When Ti2LaS4I in P4/mmm is calculated with SevenNet-l3i5 (machine-learned potential), the C44 is 10.46 GPa.
We ran MACE-MPA-0 (machine-learned potential) on W2Hf3Si3 in P63/mcm and found that its C44 is 61.10 GPa.
We ran PET-OMat-S (machine-learned potential) on Pb2Pd2TaSc in R3m and found that its C44 is 33.97 GPa.
We ran PET-OMat-S (machine-learned potential) on Ge2Y2Te5 in P-3m1 and found that its C44 is 17.98 GPa.
When AuCs2SbI6 in P4/mmm is calculated with PET-MAD-S 1.6 (machine-learned potential), the C44 is 7.44 GPa.
We ran PET-MAD-S 1.6 (machine-learned potential) on AlGaPSb in P3m1 (on the lattice of GaAlAsSb) and found that its C44 is 29.02 GPa.
When ZnCd2I6 in P-3m1 is calculated with PET-OMAD-S+D3(BJ) (machine-learned potential), the C44 is 9.58 GPa and the Poisson's ratio (Hill) is 0.274.
When InAuCs2Br6 in P4/mmm is calculated with PET-OMAD-S (machine-learned potential), the C44 is 8.86 GPa.
We ran MACE-MPA-0 (machine-learned potential) on TaTiN2 in P-6m2 and found that its C44 is 142.7 GPa, its Poisson's ratio (Hill) is 0.245, its polycrystalline P-wave velocity is 6.980 km/s, its shear sound speed (polycrystalline) is 4.056 km/s and its Debye temperature from elastic constants is 622.6 K.
We ran SevenNet-l3i5 (machine-learned potential) on NbSF2 in P4/mmm and found that its C44 is 21.00 GPa, its Poisson's ratio (Hill) is 0.322, its polycrystalline P-wave velocity is 6.690 km/s, its shear sound speed (polycrystalline) is 3.429 km/s and its Debye temperature from elastic constants is 418.6 K.
When SiGe3 in P-4m2 is calculated with GFN1-xTB (tight binding), the C44 is 42.84 GPa, the Poisson's ratio (Hill) is 0.288, the empirically estimated Vickers hardness is 5.397 GPa, the polycrystalline P-wave velocity is 5.284 km/s, the shear sound speed (polycrystalline) is 2.881 km/s and the Debye temperature from elastic constants is 333.0 K.
When Ca2Mg4PBi3 in P3m1 is calculated with PET-OMAD-S (machine-learned potential), the C44 is 29.32 GPa, the Poisson's ratio (Hill) is 0.241, the polycrystalline P-wave velocity is 3.736 km/s, the shear sound speed (polycrystalline) is 2.182 km/s and the Debye temperature from elastic constants is 239.5 K.
When wurtzite GaSb in P63mc is calculated with PBEsol, the C44 is 23.59 GPa.
We ran PET-OMat-S (machine-learned potential) on In4PAs3 in P3m1 and found that its C44 is 22.62 GPa, its Poisson's ratio (Hill) is 0.275, its empirically estimated Vickers hardness is 3.956 GPa, its polycrystalline P-wave velocity is 4.054 km/s, its shear sound speed (polycrystalline) is 2.257 km/s and its Debye temperature from elastic constants is 243.9 K.
We ran MACE-MPA-0 (machine-learned potential) on Cu2CdO3 in I-4m2 (remark: doubtful: it relaxed to a cell whose proportions differ from the given one's by over 8%) and found that its C44 is 30.97 GPa.
When Cu6Au in R-3m is calculated with EAM (force field), the C44 is 27.05 GPa, the Poisson's ratio (Hill) is 0.404, the polycrystalline P-wave velocity is 3.844 km/s, the shear sound speed (polycrystalline) is 1.540 km/s and the Debye temperature from elastic constants is 221.9 K.
When Sn2ZnMgO6 in R3 is calculated with MACE-MPA-0 (machine-learned potential), the C44 is 43.12 GPa, the Poisson's ratio (Hill) is 0.326, the polycrystalline P-wave velocity is 6.133 km/s, the shear sound speed (polycrystalline) is 3.114 km/s and the Debye temperature from elastic constants is 456.5 K.
When Al5P4As in I-4m2 is calculated with PET-OMAD-S (machine-learned potential), the C44 is 53.86 GPa, the Poisson's ratio (Hill) is 0.280, the empirically estimated Vickers hardness is 6.218 GPa, the polycrystalline P-wave velocity is 7.128 km/s, the shear sound speed (polycrystalline) is 3.943 km/s and the Debye temperature from elastic constants is 474.6 K.
We ran PET-MAD-S 1.6+D3(BJ) (machine-learned potential) on HgCdSSe in P3m1 and found that its C44 is 12.11 GPa, its Poisson's ratio (Hill) is 0.376, its polycrystalline P-wave velocity is 3.350 km/s, its shear sound speed (polycrystalline) is 1.495 km/s and its Debye temperature from elastic constants is 167.3 K.
We ran PET-OMat-S (machine-learned potential) on ZrCoSi2 in P4/mmm and found that its C44 is 65.92 GPa, its Poisson's ratio (Hill) is 0.322, its polycrystalline P-wave velocity is 5.836 km/s, its shear sound speed (polycrystalline) is 2.992 km/s and its Debye temperature from elastic constants is 411.1 K.
When Pd is calculated with PBE, the C44 is 69.88 GPa. As measured, it has a C44 of 71 GPa (single crystal).
When Zr3Hf2C5 in R-3m is calculated with MACE-MPA-0 (machine-learned potential), the C44 is 195.3 GPa, the Poisson's ratio (Hill) is 0.218, the polycrystalline P-wave velocity is 7.767 km/s, the shear sound speed (polycrystalline) is 4.666 km/s and the Debye temperature from elastic constants is 654.0 K.
When FeCdSr2O4 in I4/mmm is calculated with PET-OMat-S (machine-learned potential), the C44 is 36.29 GPa.
When Cd3Na2Se4 in P-43m is calculated with PBEsol, the C44 is 11.29 GPa.